DFT results

Q: What does LDA give for Co2Ni2As3P (space group Pmm2) (at 20 GPa)?
A: The calculated bandgap energy is 0.0 eV.

Task: estimate the HSE06@PBE result for SnGe2O6 (space group C2) ((001) plane strained biaxially by +2.4%).
Answer: calculated bandgap energy 4.4 eV